Calculated properties

cubic GaAs (100)/rhombohedral LaCuO₂ (01-12) heterostructure by r²SCAN+rVV10 with HSE06 band edges => E_v(GaAs) - E_v(LaCuO₂) 1.83 eV, E_c(GaAs) - E_c(LaCuO₂) -0.679 eV
Pm-3m CsAu(110) on I-42d CuInSe2(110) by r²SCAN+rVV10 with HSE06 band edges => E_v(CsAu) - E_v(CuInSe₂) -0.00811 eV, E_c(CsAu) - E_c(CuInSe₂) 0.320 eV
R-3m TlBiS2(01-12) on P63/mmc WSe2(0001) by r²SCAN+rVV10 with HSE06 band edges => E_v(TlBiS₂) - E_v(WSe₂) -0.157 eV, E_c(TlBiS₂) - E_c(WSe₂) -1.18 eV
orthorhombic BaPdS₂ (110)/GaSe (0001) (P6₃/mmc) heterostructure by r²SCAN+rVV10 with HSE06 band edges => E_v(BaPdS₂) - E_v(GaSe) 0.940 eV, E_c(BaPdS₂) - E_c(GaSe) 0.348 eV
tetragonal Ba₃SiO₅ (001)/monoclinic BiVO₄ (010) heterostructure by r²SCAN+rVV10 with HSE06 band edges => E_v(Ba₃SiO₅) - E_v(BiVO₄) 1.12 eV, E_c(Ba₃SiO₅) - E_c(BiVO₄) 2.92 eV
tetragonal AgAlTe₂ (110)/hexagonal TlInS₂ (10-10) heterostructure by r²SCAN+rVV10 with HSE06 band edges => E_v(AgAlTe₂) - E_v(TlInS₂) 0.0490 eV, E_c(AgAlTe₂) - E_c(TlInS₂) 1.23 eV
tetragonal BaTe₂ (112)/rhombohedral BaTiO₃ (11-20) heterostructure by r²SCAN+rVV10 with HSE06 band edges => E_v(BaTe₂) - E_v(BaTiO₃) 3.03 eV, E_c(BaTe₂) - E_c(BaTiO₃) 0.441 eV
hexagonal AlN (11-20)/cubic Cs₂SnCl₆ (100) heterostructure by r²SCAN+rVV10 with HSE06 band edges => E_v(AlN) - E_v(Cs₂SnCl₆) 1.44 eV, E_c(AlN) - E_c(Cs₂SnCl₆) 3.17 eV